First-principles data

compound	symmetry	system	functional	remark	substitution energy [eV]
antiperovskite Ni₃InN	-	Zn_In, 1 of 8 replaced	LDA	doubtful: it includes the strain energy of another functional's geometry	-0.21
Ti	P6/mmm	Si substituting for Ti (11-fold site), 1 in 36	PET-MAD-S 1.6 (machine-learned potential)	-	-1.36
C15 NbCr₂	-	Cd_Nb, 1 of 8 replaced	PET-OMAD-S (machine-learned potential)	-	1.12
tungsten molybdenum chromium nitride WMo₂CrN₄	P6̄m2, hexagonal	C_N (next to 3 Mo and 3 W), 1 of 16 replaced	PBEsol	-	0.54
Hg₂Zn₂STe₃	Cm, monoclinic	Al_Zn (next to 4 Te), 1 of 8 replaced	PBEsol	-	0.49
Pd₃Al intermetallic	P4/mbm, tetragonal	Ga_Al, 1 of 8 replaced	r2SCAN+SOC	doubtful: it includes the strain energy of another functional's geometry	0.58
beta-GaTe	-	Ta_Te, 1 of 16 replaced	rev-vdW-DF2	doubtful: it includes the strain energy of another functional's geometry	4.38
NbW2C3	P-6m2	N substituting for C (next to 6 W), 1 in 12	N12	-	-1.12
FePd3	P63/mmc	Cr substituting for Fe, 1 in 6	HSE06	doubtful: it includes the strain energy of another functional's geometry	0.78
LaScRhSi2	I-4m2	Sn substituting for Si, 1 in 10	PET-MAD-S 1.6 (machine-learned potential)	-	0.39
Y2CoPtC	P4/mmm	Zn substituting for Co, 1 in 6	r2SCAN	-	0.81
3R β-CuCNS	-	Se_Cu, 1 of 16 replaced	r2SCAN+D3(BJ)-ATM	-	2.50